DFT results

The reaction O-GaMe2* + tBuOH → O-GaMe(OtBu)* + CH4 (co-reactant's ligand exchange; following O-H* + GaMe3 → O-GaMe2* + CH4; the grafted Ga is bonded to one O and one OH of the surface) on OH-terminated α-cristobalite SiO₂(101) with 4.9 OH nm⁻² as single silanols (A_cell = 1.63 nm²) was studied in transition-state theory on HSE06-D3(BJ)//r2SCAN+rVV10 with a ωB97M-V cluster correction (remark: r2SCAN+rVV10 missed its lab check on barriers), where its log10 of the rate constant (s⁻¹) for reaction from the adsorbed state at 100 °C equals -3.8, its log10 of the rate constant (s⁻¹) for reaction from the adsorbed state at 200 °C equals -0.3, its log10 of the rate constant (s⁻¹) for reaction from the adsorbed state at 300 °C equals 1.9 and its log10 of the rate constant (s⁻¹) for reaction from the adsorbed state at 400 °C equals 3.5.